First-principles data

Q: What does transition-state theory on HSE06-D3(BJ)//r²SCAN+rVV10 give for (1-ethyl-1,4-cyclohexadiene)(ethylbenzene)ruthenium adsorbed on SiO₂ (amorphous, Si-CH₃ surface density 4.1/nm²) (supercell area 1.45 nm², p_gas = 10 Pa) (remark: not checked against measurements; one patch of a glass that a learned potential made; the slab may have a lower form)?
A: The log10 of the equilibrium fractional coverage by the intact molecule, ignoring reactions (250 °C) is -7.1.

Q: What does transition-state theory on optB88-vdW//r²SCAN+rVV10 give for MoO2Cl2 adsorbed on a full inhibitor layer of ethanol (bound by EtOH + OH* → C2H5O* + H2O; 3.4 per nm²) on amorphous MoO₃ slab with a surface OH density of 4.1 per nm², modeling the native oxide on molybdenum (supercell area 1.46 nm², p_gas = 10 Pa) (remark: not checked against measurements; one patch of a glass that a learned potential made; with estimated vibrations)?
A: The log10 of the equilibrium fractional coverage by the intact molecule, ignoring reactions (400 °C) is -7.8.

Q: What does transition-state theory on optB88-vdW//r²SCAN+rVV10 give for H2 adsorbed on amorphous HfO₂ with 6.7 OH/nm² after Ru(chd)(CO)₃ → Ru(chd)(CO)₂* + CO (supercell area 1.19 nm², p_gas = 10 Pa) (remark: not checked against measurements; one patch of a glass that a learned potential made)?
A: The log10 of the equilibrium fractional coverage by the intact molecule, ignoring reactions (250 °C) is -7.6.

Q: What does transition-state theory on rev-vdW-DF2//r²SCAN+rVV10 give for H2 adsorbed on a full inhibitor layer of thiophene (bound by thiophene → C4H3S* + ½ H2; 4.7 per nm²) on Cu(111) (clean surface) (supercell area 1.48 nm², p_gas = 10 Pa) (remark: r2SCAN+rVV10 missed its lab check on layers' densities and losses)?
A: The log10 of the equilibrium fractional coverage by the intact molecule, ignoring reactions (250 °C) is -7.4.